Computed values

ωB97X-D3(BJ) predicts that the gas-phase silylation reaction Mo(N(CH3)2)4 + SiH2Cl2 → Mo(N(CH3)2)3(SiHCl2) + HN(CH3)2 has an entropy of the singlet transition state for step 1 of 2 relative to the separated reactants at 298 K and 1 bar of -154.4 J/(mol K) and a zero-point energy contribution to the transition-state enthalpy relative to the separated reactants (singlet pathway, step 1 of 2) of -1.9 kJ/mol.
DFT-LDA predicts that rocksalt MgO with 4 Al_Mg and 2 V_Mg per 16 f.u. (lowest-energy configuration found, zero stress, space group C2/m, pseudocubic axes with a ≤ b ≤ c) (remark: not checked against measurements) has an a of 4.085 Å, a cell parameter along the b axis of 4.103 Å, a cell length c of 4.114 Å, a cell volume divided by the number of formula units of 17.24 Å3 and a largest deviation of α, β or γ from 90° of 0.1 °.
B3LYP-D4/C-PCM gives the first intermediate in the aqueous cleavage of the Si-Si bond of SiF3-Si(SiH3)2GeH3 (a cluster model of SiGe) by OH⁻ (3 further explicit waters, etchant at 1 mol/L, associative path; at this point: adduct) a Si–Si(leaving group) distance of 2.354 Å, a new Si–O bond length of 1.672 Å and a bond angle between the newly attached and departing groups of 122 °.
rev-vdW-DF2 predicts that a bilayer van der Waals heterostructure of MgBr2 on GaSe with parallel AbbA BcA stacking (stacking order: bottom → top, anions: uppercase, in-plane lattices: strained to match) (remark: not checked against measurements) has a VBM relative to the vacuum level above of -5.844 eV and a conduction band edge E_c relative to the vacuum level on the upper side of -4.080 eV.
transition-state theory on r²SCAN+rVV10 with PBEsol's prefactor gives an isolated Mg adatom at the B-type step (triangular microfacet) on Pt(111) (remark: this method missed its lab check on barriers; the slab's magnetism may be an artefact; only a scale, as the barrier is under 3 kT) a k_terrace per path for hopping (T = 400 °C) of 2.5e+11 s⁻¹.
ωB97M-V/SMD//B3LYP-D4 predicts that the third transition state in the aqueous cleavage of the Ge-Ge bond of Ge(OH)3-GeH3 (a cluster model of germanium) by OH⁻ with N(CH3)4⁺ (3 further explicit waters, etchant at 1 mol/L, its parts already together, associative path; at this point: H transfer) has an IAO charge on the central Ge atom of 1.73 e and a leaving-germanium IAO charge of -0.10 e.
B2GP-PLYP-D3(BJ)//ωB97X-D3(BJ) gives the gas-phase dissociative ionization e⁻ + TaCl(NMe2) → TaCl + NMe2⁺ (rearranged) + 2 e⁻ (remark: not checked against measurements; a ground state's spin is unsure; spin-contaminated) a thermochemical reaction threshold ΔE(0 K) of 10.13 eV.
harmonic transition-state theory on rev-vdW-DF2 gives the reaction Rh(EtCp)(chd)* + O* → Rh(cyclo[C(CHCH3)CHCHCHCH])(chd)* + OH* on Rh(100) (chd: 1,3-cyclohexadiene) (remark: this method missed its lab check on barriers) a log10 of the forward rate constant in s⁻¹ at 200 °C, per site at unit coverages of 4.5, a log10 of the forward rate constant in s⁻¹ at 300 °C, per site at unit coverages of 5.9 and a log10 of the forward rate constant in s⁻¹ at 400 °C, per site at unit coverages of 6.9.
PBEsol on r²SCAN geometries gives Li migration by the interstitial mechanism in W2C (space group P-31m) (remark: not checked against measurements) an E_m in the (001) plane of 1.85 eV, a 3D migration barrier of 2.09 eV and a solution energy at the highest saddle point, relative to bulk Li of 4.57 eV.
HSE06 ΔSCF on r²SCAN geometries gives an O atom (of a hydroxyl; neighbours In at 2.14 Å (which has 5 O), In at 2.30 Å (5 O), Ga at 2.34 Å (6 O); H at 0.998 Å; 1.0 Å from the defect) at interstitial H (charge -1; as a hydroxyl; nearest metals In at 2.5 Å, In at 2.5 Å, In at 2.5 Å, Ga at 2.9 Å and Ga at 3.1 Å) in amorphous oxide of In and Ga in the atomic ratio 1:2 (remark: a learned potential made the glass; metals trap two of the electrons, and in HSE06 such forms are almost never as stable as charge +1; includes a lasting rearrangement of the glass; without the cell's charged background, about 0.2 eV higher per unit of positive charge) an O 1s binding energy relative to the average for oxygen in the defect-free film of 0.74 eV.
r²SCAN ΔSCF on r²SCAN+rVV10 geometries gives an O atom (in C6H15O3Ti; bonded to C and Ti, and to Ga of the surface) of the adsorbed product of the step O-Ti(OiPr)3* + H2O → O-Ti(OH)(OiPr)2* + iPrOH (earlier: Ti(OiPr)4 binds at O-H and loses OiPr as iPrOH) on amorphous InGaZnO4 bearing 6.9 OH groups per square nanometer (0.86 nm⁻² coverage) (remark: not checked against measurements; one small patch, and a learned potential made the glass; the surface is metastable, as it has a lower form; the product may have lower forms) an O 1s binding energy shift referenced to the O bonded to C and Ti in gas-phase TTIP of 0.20 eV, an initial-state part of the O 1s shift (relative to O bonded to C and Ti in gaseous Ti(OiPr)4) of 0.95 eV and a final-state (screening) part of the O 1s shift (relative to O bonded to C and Ti in gaseous Ti(OiPr)4) of -0.75 eV.
harmonic transition-state theory on RPBE//rev-vdW-DF2 gives the decomposition of Si3H8* to SiH3SiH2* + SiH3* on Si-terminated TaSi2(10-12) with an overlayer of 11.8 Si atoms nm⁻² (supercell area of 1.53 nm²) a base-10 logarithm of the per-site reverse rate constant in s⁻¹ at 300 °C and unit coverages of -12.5 and a log₁₀ of the surface reaction probability per collision from the gas phase at 300 °C of -19.7.
HSE06 ΔSCF on r²SCAN+rVV10 geometries predicts that a C atom (in C9H24N3Zr; bonded to 3 H and N; one of 3 alike) of the adsorbed product of the step N-H* + Zr(NEtMe)4 → N-Zr(NEtMe)3* + HNEtMe on β-Si3N4(0001) termination carrying 6.0 NH2 + 6.0 NH per nm² (0.67 nm⁻² coverage) (remark: its lab check passed, but had no case like this; the product may have lower forms) has a binding energy E_b of the carbon 1s level with respect to the vacuum level of the surface without adsorbates (calibrated to one measured line) of 289.18 eV.
HSE06 hybrid DFT predicts that C on O's site next to Ge on Zr's site in monoclinic ZrO2 (space group P21/c) (charge -1, spin 1/2, on the O site with 4 Zr at a mean 2.21 Å, about C1 symmetry, nucleus: O with 3 Zr at 2.05 to 2.17 Å, 3.09 Å from the atom with the most spin) (remark: this charge is never the stable one) has a ¹⁷O principal hyperfine coupling constant (smallest in magnitude) of -3.22 MHz, a principal component of A(¹⁷O) with the second-largest magnitude of -3.30 MHz, a largest-magnitude principal value of the ¹⁷O hyperfine tensor of -13.1 MHz and a core spin-polarisation contribution to A_iso(¹⁷O) of 2.53 MHz.
LAK on r²SCAN geometries gives cubic ZnS (F-43m) with Cl/(Cl+S) = 1.56% (4.0×10²⁰ cm⁻³) (neutral dopants in a periodic supercell, undoped r2SCAN lattice parameters, without SOC) (remark: not checked against measurements) a doped-to-undoped band velocity ratio at the Fermi surface, corrected for supercell band folding of 0.96, an unfolded-band spectral weight at k_F of 90 %, a projection of the band onto Cl atoms at the Fermi surface of 2.3 % and a pre-doping band weight on the replaced atom at E_F of 0.9 %.
rev-vdW-DF2 predicts that subsurface interstitial O under the Ru(0001) surface (the most weakly bound atom of an adsorbed layer of 10.5 O atoms/nm² (6 per cell), with the others left on the surface, most stable site 2.15 to 4.3 Å deep) has a h_O above the clean-surface top atomic plane of -3.48 Å, a distance between O and the closest Ru atom of 1.89 Å, a distance from O to its nearest O neighbor in the adlayer of 5.57 Å and a QTAIM charge of O of -0.92 e.